Computed values

| Formula | Symmetry | Functional | Spin-spiral energy gain over the lowest collinear state [meV per magnetic atom] | Spin-spiral twist rate q [° per nm] | Angle away from parallel or antiparallel alignment for the spiral's nearest rotating spins [deg] | Fraction of the spin-twist energy cost canceled by competing exchange interactions [%] |
|---|---|---|---|---|---|---|
| S1 V1 | Pmmn, no. 59 | r2SCAN+rVV10 | 0.0 | 0 | 0.00 | 25 |